DFT results

Formula & Method & Remark & Result \\
\hline
Co(CH₂CHCH₂)(CO)(ads) → Co(CO)(ads) + CH₂CHCH₂(ads) on mixed-terminated (Co/Si) CoSi(100) & harmonic transition-state theory on r2SCAN+rVV10//rev-vdW-DF2 & the same calculation in rev-vdW-DF2 missed its lab check on barriers; the energy of spin polarization is rev-vdW-DF2's; the saddle has no imaginary mode on a rigid slab; may be too high, as its change with spin is borrowed; the slab's lower magnetic state isn't used & log10 of the reverse rate coefficient in s⁻¹ per surface site at 300 °C, for unit coverages of the reacting species 6.2 \\
Σ25(534)[112̄] symmetric tilt GB in bcc Ta & PBEsol & not checked against measurements & work of separation 4.63 J m-2 \\